Calculated properties

- hydroxyl-terminated anatase TiO₂(001) (4.7 μ1-OH nm⁻²) after HF adsorption at 1.6 nm⁻², periodic surface cell, 1.28 nm² in area: r2SCAN+rVV10 (remark: a rebuilt layer, which a real surface needn't reach; from a provisional projection) mean ICOHP of the intact back bonds to Ti before the modification (surface O bonded to 1 H of the added atoms) -6.00 eV, mean ICOHP of the intact back bonds to Ti after the modification (surface O bonded to 1 H of the added atoms) -6.55 eV
- Bi2PdO4 in I4cm, r2SCAN structure: r²SCAN (remark: it has a gap, or nearly one, in some functional, so may be no metal) mean Fermi velocity 3.33 ×10⁵ m/s
- CH3CH2CH2 adsorbed on Co(0001): RPBE//rev-vdW-DF2 (remark: the same calculation in rev-vdW-DF2 missed its lab check) formation energy (against CH4(g) and H2(g)) 2.80 eV
- bond scission of adsorbed CH₃C(C)C that gives CH₂C(C)C* and H* on nickel (111): optB88-vdW//rev-vdW-DF2 (remark: the same calculation in rev-vdW-DF2 missed its lab check) activation barrier from the adsorbed reactant 1.41 eV
- CH3CH(CH2)CH3 adsorbed on Al-terminated RuAl(100): RPBE//rev-vdW-DF2 (remark: the same calculation in rev-vdW-DF2 missed its lab check) formation energy (against CH4(g) and H2(g)) 2.91 eV
- gaseous CH3CH2I, 10 Pa in N₂ diluent (100 Pa): unimolecular rate theory on ωB97M-V//PBE0-D3(BJ) (remark: this method missed its lab check on main-group rates) log10 of an upper bound on the total one-step unimolecular decomposition rate in s⁻¹ (100 °C) -15.3, log10 of an upper bound on the total one-step unimolecular decomposition rate in s⁻¹ (200 °C) -9.0, log10 of an upper bound on the total one-step unimolecular decomposition rate in s⁻¹ (300 °C) -5.1, log10 of an upper bound on the total one-step unimolecular decomposition rate in s⁻¹ (400 °C) -2.4, temperature at which an upper bound on the total one-step unimolecular decomposition rate reaches 0.01 s⁻¹ 420 °C
- α-quartz SiO₂, F_O–V_Si center, charge 0, spin 1/2, about C1 symmetry, nucleus: O with 1 Si at 1.65 Å, with the most spin: PBEsol on HSE06 geometries isotropic ¹⁷O hyperfine coupling a -20.9 MHz, axial ¹⁷O hyperfine coupling b (A∥ = a + 2b) -118 MHz, quadrupole coupling eQVzz/h of ¹⁷O -13.6 MHz, net spin on the atom (in its Voronoi cell) 0.817 electrons
- MoSi₂ in I4/mmm, No. 139, C11b structure, uniaxial tension along [100], all other stress components relaxed: GGA-PBEsol (remark: past the first instability in r2SCAN) true tensile stress (at 15% tensile strain) 36.6 GPa, true tensile stress (at 16.2% tensile strain) 35.9 GPa, true tensile stress (at 17.5% tensile strain) 33.7 GPa